Computed values

Compound, Symmetry, Case, Method, Result, experiment
Fe1 Pt1, Pmma, -, HISS, net spin moment 1.8 μ_B/atom, "Fe1 Pt1 (L1_0, P4/mmm): saturation moment per atom 1.7 μB (approximate value, magnetometry)"
ordered Sc₀.₅Al₀.₅N, -, "(001)-oriented film, about 8 Å thick ({100} on the underlying cubic axes), with Y for the outermost Sc", HSE12, ionization potential (IP) 2.0 eV, -
Au2 Cu1 Ta1(110), P4/mmm, 6.2 Å film, EAM (force field), surface energy 1.2 J m⁻², -
wurtzite-derived CdGeN₂(010), -, 6.9 Å film, r2SCAN meta-GGA, electron affinity (EA) 4.5 eV, -